With r2SCAN, we obtain for CaYZn2Ga2 [P-3m1] a density of 5.295 g/cm³, a mean distance to the nearest neighbour of 2.744 Å, a lattice constant a of 4.400 Å, a lattice constant c of 7.467 Å and a mean distance from the Ca site to its 14 nearest neighbours of 3.327 Å.
Calculations on La2YScO6 [P21/c] with PBEsol yield a theoretical smallest direct gap of 4.232 eV.